TiMoN2 (space group No. 194), nonmagnetic calculation / r2SCAN / volume per atom 10 A^3/atom